{"compound": "Ta8Nb2C5", "space_group": "C2/m", "method": "PET-OMat-S (machine-learned potential)", "remark": "without LO-TO splitting", "highest zone-center phonon [cm-1]": 663}
{"compound": "AlSb", "space_group": "F-43m", "method": "PET-MAD-S 1.6 (machine-learned potential)", "bulk modulus [GPa]": 51, "measured": "bulk modulus = 58.2 GPa (zincblende)"}
{"compound": "Bh-ordered PtCo", "method": "PBEsol", "density of states within about 0.2 eV of the Fermi level [states/eV per atom]": 0.984, "mean Fermi velocity [10⁵ m/s]": 3.718, "spin polarisation near the Fermi level [%]": -62.99, "largest spin moment on one atom [μB]": 1.879, "measured": "PtCo (CuAuI type, P4/mmm): ordered moment = 1.6 μB (for Co, atomically ordered)"}
{"compound": "IrPt3Si4", "space_group": "Pm", "method": "PBE+SOC", "density of states within about 0.2 eV of the Fermi level [states/eV per atom]": 0.236}
{"compound": "Mg5Zn2O7", "space_group": "R-3m", "system": "-1.5% uniaxial strain along [11-20]", "method": "CHGNet 0.3.0 (machine-learned potential)", "volume [Å³/atom]": 9.7}
{"compound": "fluorite-type ScH2", "space_group": "Fm-3m", "system": "+3% biaxial strain in the (001) plane, other dimensions held", "method": "PET-OMAD-S (machine-learned potential)", "lowest optical phonon at the zone centre (negative if imaginary) [cm⁻¹]": 966.7}
{"compound": "MgPbSSe", "space_group": "P3m1", "method": "PBE+D3(BJ)", "formation energy [eV/atom]": -0.79}
{"compound": "A15 Nb3Sb", "system": "under biaxial strain of -3.6% in the (001) plane", "method": "LDA", "density [g/cm³]": 9.903, "mean distance to the nearest neighbour [Å]": 2.609, "shortest distance from Nb to its first shell of neighbours [Å]": 2.479, "longest distance from Nb to its first shell of neighbours [Å]": 3.216, "strain normal to the (001) plane [%]": 2.632, "measured": "unstrained Nb3Sb (β-W, Pm-3n): density = 9.126 g/cm³"}
{"compound": "VYO4", "space_group": "I41/amd", "method": "r2SCAN", "largest spin moment on one atom [μB]": 0.000}
{"compound": "Ge3HfO8", "space_group": "Immm", "system": "-1.5% uniaxial strain along [010]", "method": "PET-MAD-S 1.6 (machine-learned potential)", "energy relative to the unstrained cell [meV/atom]": 2.649, "uniaxial stress, positive in tension [GPa]": -5.724}
{"compound": "L12 Fe3Pd", "system": "FM ordering", "method": "LDA", "magnetic moment [μB/atom]": 2.11}
{"compound": "LaGa2", "space_group": "P6/mmm", "method": "PBEsol", "remark": "without LO-TO splitting", "highest zone-center phonon [cm-1]": 247}
{"compound": "MnNaF4", "space_group": "Cmmm", "method": "PBEsol", "lattice constant a [Å]": 6.784, "lattice constant b [Å]": 7.125, "lattice constant c [Å]": 3.188, "density [g/cm³]": 3.317, "mean distance to the nearest neighbour [Å]": 1.955}
{"compound": "Mg3ZnO4", "space_group": "R-3m", "method": "PET-MAD-S 1.6 (machine-learned potential)", "volume [Å³/atom]": 9.4}
{"compound": "InGaO3", "space_group": "R-3", "method": "PW91", "calculated smallest direct gap [eV]": 1.690, "measured": "InGaO3 (β-Ga2O3 type, C2/m): band gap = 3.3 eV (approximate)"}
{"compound": "Bi2CdO6", "space_group": "C2/m", "method": "PBEsol", "remark": "doubtful", "density of states within about 0.2 eV of the Fermi level [states/eV per atom]": 0.060}